Calculated properties

1. free pair of neutral nickel and ruthenium atoms, lowest state found, E(AB) − E(A) − E(B): scalar-relativistic CCSD(T) (remark: not checked against measurements) pair interaction energy at an interatomic distance of 0.3 Å 7890.4 eV, pair interaction energy at an interatomic distance of 0.35 Å 5301.5 eV, pair interaction energy at an interatomic distance of 0.4 Å 3673.4 eV, pair interaction energy at an interatomic distance of 0.45 Å 2621.1 eV, pair interaction energy at an interatomic distance of 0.5 Å 1925.1 eV, pair interaction energy at an interatomic distance of 0.6 Å 1022.4 eV
2. free pair of neutral copper and cesium atoms, lowest state found, E(AB) − E(A) − E(B): scalar-relativistic r²SCAN (remark: not checked against measurements) pair interaction energy at an interatomic distance of 2.4 Å -1.213 eV
3. an isolated pair of neutral C and Y atoms, lowest electronic state found, relative to the separate atoms: scalar-relativistic PBE0 (remark: not checked against measurements) pair interaction energy at an interatomic distance of 0.125 Å 10890.5 eV, pair interaction energy at an interatomic distance of 0.15 Å 7854.9 eV, pair interaction energy at an interatomic distance of 0.2 Å 4569.2 eV, pair interaction energy at an interatomic distance of 0.25 Å 2963.7 eV, pair interaction energy at an interatomic distance of 0.3 Å 1998.4 eV, pair interaction energy at an interatomic distance of 0.35 Å 1372.7 eV
4. free pair of neutral iron and osmium atoms, lowest state found, E(AB) − E(A) − E(B): scalar-relativistic PBE0 (remark: not checked against measurements) pair interaction energy at an interatomic distance of 0.7 Å 706.3 eV, pair interaction energy at an interatomic distance of 0.8 Å 393.3 eV, pair interaction energy at an interatomic distance of 0.9 Å 225.9 eV
5. an isolated pair of neutral Rb and Pd atoms, lowest electronic state found, relative to the separate atoms: scalar-relativistic PBE0 (remark: not checked against measurements) pair interaction energy at an interatomic distance of 1.3 Å 47.39 eV, pair interaction energy at an interatomic distance of 1.4 Å 29.91 eV, pair interaction energy at an interatomic distance of 1.5 Å 18.61 eV, pair interaction energy at an interatomic distance of 1.6 Å 11.31 eV, pair interaction energy at an interatomic distance of 1.8 Å 3.633 eV, pair interaction energy at an interatomic distance of 2 Å 0.603 eV
6. free pair of neutral hydrogen and oxygen atoms, lowest state found, E(AB) − E(A) − E(B): scalar-relativistic r²SCAN (remark: not checked against measurements) pair interaction energy at an interatomic distance of 0.05 Å 1738.0 eV, pair interaction energy at an interatomic distance of 0.07 Å 1125.7 eV, pair interaction energy at an interatomic distance of 0.1 Å 690.5 eV, pair interaction energy at an interatomic distance of 0.125 Å 498.7 eV, pair interaction energy at an interatomic distance of 0.15 Å 375.9 eV, pair interaction energy at an interatomic distance of 0.2 Å 229.4 eV
7. an isolated pair of neutral Ca and Ir atoms, lowest electronic state found, relative to the separate atoms: scalar-relativistic Hartree-Fock (remark: not checked against measurements) pair interaction energy at an interatomic distance of 0.7 Å 665.0 eV, pair interaction energy at an interatomic distance of 0.8 Å 390.4 eV, pair interaction energy at an interatomic distance of 0.9 Å 234.2 eV
8. an isolated pair of neutral Na and Rh atoms, lowest electronic state found, relative to the separate atoms: scalar-relativistic MP2 (remark: not checked against measurements; less sure, as one determinant describes the pair poorly) pair interaction energy at an interatomic distance of 0.6 Å 537.7 eV
9. an isolated pair of neutral Ti and Sr atoms, lowest electronic state found, relative to the separate atoms: scalar-relativistic CCSD(T) (remark: not checked against measurements) pair interaction energy at an interatomic distance of 0.4 Å 2772.9 eV, pair interaction energy at an interatomic distance of 0.45 Å 1965.6 eV, pair interaction energy at an interatomic distance of 0.5 Å 1442.6 eV, pair interaction energy at an interatomic distance of 0.6 Å 839.2 eV, pair interaction energy at an interatomic distance of 0.7 Å 514.2 eV, pair interaction energy at an interatomic distance of 0.8 Å 321.3 eV
10. an isolated pair of neutral Si and Ar atoms, lowest electronic state found, relative to the separate atoms: scalar-relativistic r²SCAN (remark: not checked against measurements) pair interaction energy at an interatomic distance of 0.45 Å 865.4 eV, pair interaction energy at an interatomic distance of 0.5 Å 642.0 eV, pair interaction energy at an interatomic distance of 0.6 Å 379.6 eV, pair interaction energy at an interatomic distance of 0.7 Å 243.7 eV, pair interaction energy at an interatomic distance of 0.8 Å 166.7 eV, pair interaction energy at an interatomic distance of 0.9 Å 116.5 eV
11. free pair of neutral boron and neon atoms, lowest state found, E(AB) − E(A) − E(B): scalar-relativistic LDA (remark: not checked against measurements) pair interaction energy at an interatomic distance of 0.05 Å 10371.0 eV, pair interaction energy at an interatomic distance of 0.07 Å 6647.0 eV, pair interaction energy at an interatomic distance of 0.1 Å 3989.3 eV, pair interaction energy at an interatomic distance of 0.125 Å 2811.9 eV, pair interaction energy at an interatomic distance of 0.15 Å 2066.8 eV, pair interaction energy at an interatomic distance of 0.2 Å 1220.2 eV
12. an isolated pair of neutral P and Cr atoms, lowest electronic state found, relative to the separate atoms: scalar-relativistic LDA (remark: not checked against measurements) pair interaction energy at an interatomic distance of 1.1 Å 36.87 eV, pair interaction energy at an interatomic distance of 1.2 Å 22.52 eV, pair interaction energy at an interatomic distance of 1.3 Å 13.39 eV, pair interaction energy at an interatomic distance of 1.4 Å 7.062 eV, pair interaction energy at an interatomic distance of 1.5 Å 2.773 eV, pair interaction energy at an interatomic distance of 1.6 Å -0.016 eV
13. an isolated pair of neutral B and Zr atoms, lowest electronic state found, relative to the separate atoms: scalar-relativistic MP2 (remark: not checked against measurements) pair interaction energy at an interatomic distance of 0.4 Å 848.2 eV, pair interaction energy at an interatomic distance of 0.45 Å 614.0 eV, pair interaction energy at an interatomic distance of 0.5 Å 455.1 eV, pair interaction energy at an interatomic distance of 0.6 Å 265.7 eV, pair interaction energy at an interatomic distance of 0.7 Å 161.8 eV, pair interaction energy at an interatomic distance of 0.8 Å 98.54 eV
14. an isolated pair of neutral Cs and W atoms, lowest electronic state found, relative to the separate atoms: scalar-relativistic ωB97M-V (remark: not checked against measurements) pair interaction energy at an interatomic distance of 0.4 Å 8612.6 eV, pair interaction energy at an interatomic distance of 0.45 Å 5961.0 eV, pair interaction energy at an interatomic distance of 0.5 Å 4272.4 eV, pair interaction energy at an interatomic distance of 0.6 Å 2355.5 eV, pair interaction energy at an interatomic distance of 0.7 Å 1356.5 eV, pair interaction energy at an interatomic distance of 0.8 Å 808.0 eV
15. free pair of neutral calcium and lead atoms, lowest state found, E(AB) − E(A) − E(B): scalar-relativistic LDA (remark: not checked against measurements; lacks spin-orbit coupling, which matters here) pair interaction energy at an interatomic distance of 1.6 Å 18.70 eV, pair interaction energy at an interatomic distance of 1.8 Å 8.441 eV, pair interaction energy at an interatomic distance of 2 Å 3.607 eV, pair interaction energy at an interatomic distance of 2.2 Å 0.997 eV, pair interaction energy at an interatomic distance of 2.4 Å -0.590 eV, pair interaction energy at an interatomic distance of 2.6 Å -1.421 eV
16. free pair of neutral scandium and technetium atoms, lowest state found, E(AB) − E(A) − E(B): scalar-relativistic LDA (remark: not checked against measurements) pair interaction energy at an interatomic distance of 2 Å -5.337 eV
17. free pair of neutral zirconium and thallium atoms, lowest state found, E(AB) − E(A) − E(B): scalar-relativistic PBE0 (remark: not checked against measurements) pair interaction energy at an interatomic distance of 0.35 Å 10875.5 eV, pair interaction energy at an interatomic distance of 0.4 Å 7491.5 eV, pair interaction energy at an interatomic distance of 0.45 Å 5241.3 eV, pair interaction energy at an interatomic distance of 0.5 Å 3740.9 eV, pair interaction energy at an interatomic distance of 0.6 Å 2053.6 eV, pair interaction energy at an interatomic distance of 0.7 Å 1204.9 eV
18. free pair of neutral lutetium and thallium atoms, lowest state found, E(AB) − E(A) − E(B): scalar-relativistic ωB97M-V (remark: not checked against measurements; lacks spin-orbit coupling, which matters here) pair interaction energy at an interatomic distance of 2 Å 5.212 eV, pair interaction energy at an interatomic distance of 2.2 Å 1.646 eV, pair interaction energy at an interatomic distance of 2.4 Å -0.094 eV, pair interaction energy at an interatomic distance of 2.6 Å -0.871 eV
19. an isolated pair of neutral Ti and Bi atoms, lowest electronic state found, relative to the separate atoms: scalar-relativistic LDA (remark: not checked against measurements; lacks spin-orbit coupling, which matters here) pair interaction energy at an interatomic distance of 1.8 Å 4.946 eV, pair interaction energy at an interatomic distance of 2 Å -0.356 eV, pair interaction energy at an interatomic distance of 2.2 Å -2.548 eV, pair interaction energy at an interatomic distance of 2.4 Å -3.171 eV
20. free pair of neutral zinc and gold atoms, lowest state found, E(AB) − E(A) − E(B): scalar-relativistic LDA (remark: not checked against measurements) pair interaction energy at an interatomic distance of 1.4 Å 28.29 eV, pair interaction energy at an interatomic distance of 1.5 Å 17.04 eV, pair interaction energy at an interatomic distance of 1.6 Å 9.817 eV, pair interaction energy at an interatomic distance of 1.8 Å 2.285 eV, pair interaction energy at an interatomic distance of 2 Å -0.605 eV, pair interaction energy at an interatomic distance of 2.2 Å -1.524 eV
21. free pair of neutral oxygen and argon atoms, lowest state found, E(AB) − E(A) − E(B): scalar-relativistic r²SCAN (remark: not checked against measurements) pair interaction energy at an interatomic distance of 0.8 Å 73.64 eV, pair interaction energy at an interatomic distance of 0.9 Å 41.28 eV, pair interaction energy at an interatomic distance of 1 Å 23.26 eV, pair interaction energy at an interatomic distance of 1.1 Å 13.22 eV, pair interaction energy at an interatomic distance of 1.2 Å 7.671 eV, pair interaction energy at an interatomic distance of 1.3 Å 4.640 eV
22. free pair of neutral zirconium and indium atoms, lowest state found, E(AB) − E(A) − E(B): scalar-relativistic ωB97M-V (remark: not checked against measurements) pair interaction energy at an interatomic distance of 1.3 Å 67.58 eV, pair interaction energy at an interatomic distance of 1.4 Å 46.24 eV, pair interaction energy at an interatomic distance of 1.5 Å 31.57 eV, pair interaction energy at an interatomic distance of 1.6 Å 21.49 eV, pair interaction energy at an interatomic distance of 1.8 Å 9.650 eV, pair interaction energy at an interatomic distance of 2 Å 3.920 eV
23. an isolated pair of neutral V and Ge atoms, lowest electronic state found, relative to the separate atoms: scalar-relativistic PBE0 (remark: not checked against measurements) pair interaction energy at an interatomic distance of 2 Å -0.822 eV, pair interaction energy at an interatomic distance of 2.2 Å -1.552 eV
24. free pair of neutral potassium and barium atoms, lowest state found, E(AB) − E(A) − E(B): scalar-relativistic r²SCAN (remark: not checked against measurements) pair interaction energy at an interatomic distance of 0.6 Å 1029.6 eV, pair interaction energy at an interatomic distance of 0.7 Å 623.4 eV, pair interaction energy at an interatomic distance of 0.8 Å 403.8 eV, pair interaction energy at an interatomic distance of 0.9 Å 274.5 eV, pair interaction energy at an interatomic distance of 1 Å 190.7 eV, pair interaction energy at an interatomic distance of 1.1 Å 132.1 eV